Simulation summary

- HfO2/SiO2 on Si(001) (model 2), Si atom (bonded to 3 Si at 2.27 to 2.35 Å; 0.0 Å from the defect's centre; 1.1 Å into the Si from the Si/SiO2 interface at the channel's upper face) at a Si dangling bond (backed by three Si) (charge +1; 1.1 Å into the Si from the Si/SiO2 interface at the channel's upper face) in a stack: HSE (remark: one small model of the interface) q_IAO(Si) in the ground state 0.25 e
- SiO2 on Si(001) (model 2), Si atom (bonded to 3 O at 1.61 to 1.65 Å and 1 Si at 2.49 Å; 1.2 Å from the defect's centre; 5.6 Å into the amorphous SiO2 from the interface) at an O vacancy (charge 0; 5.2 Å into the amorphous SiO2 from the interface) in a stack: HSE (remark: one small model of the interface) q_IAO(Si) in the ground state 1.40 e
- SiO₂ on 4H-SiC(0001) and (000-1) (model 4), Si atom (bonded to 1 O at 1.65 Å and 3 C at 1.87 to 1.91 Å; 0.7 Å into the 4H-SiC from the interface at the Si face (0001) of 4H-SiC) in a stack: HSE (remark: one small model of the interface) q_IAO(Si) in the ground state 1.28 e
- SiO₂/Si₀.₇₅Ge₀.₂₅(001) stack with the Si₀.₇₅Ge₀.₂₅ coherently strained to silicon, Si atom (bonded to 3 O at 1.58 to 1.59 Å and 1 F at 1.67 Å; bonded to the added F; 3.5 Å into the amorphous SiO2 from the interface) at an O vacancy with added F (charge +1; 1.8 Å into the amorphous SiO2 from the interface) in a stack: HSE (remark: one small model of the interface; the alloy is an ordered stand-in) q_IAO(Si) in the ground state 1.90 e